Simulation summary

1. Ga3AlN4 (R3m): r2SCAN lattice constant a 3.158 Å, lattice constant c 30.95 Å, density 5.446 g/cm³, mean distance to the nearest neighbour 1.923 Å
2. AsMgPSn (I212121, No. 24): r2SCAN lattice constant a 5.955 Å, lattice constant b 6.027 Å, lattice constant c 11.72 Å, density 3.932 g/cm³, mean distance to the nearest neighbour 2.557 Å
3. GaAlN2 (P4/nmm), at 10 GPa: r2SCAN lattice constant a 2.887 Å, lattice constant c 8.185 Å, density 6.071 g/cm³, mean distance to the nearest neighbour 2.004 Å, shortest distance from Al to its first shell of neighbours 1.974 Å, longest distance from Al to its first shell of neighbours 2.042 Å
4. In2STe (Pmn21, No. 31), +1.2% [001] uniaxial strain: PBEsol lattice constant a 4.195 Å, lattice constant b 4.624 Å, lattice constant c 11.27 Å, density 5.916 g/cm³, mean distance to the nearest neighbour 2.639 Å, shortest distance from In to its first shell of neighbours 2.555 Å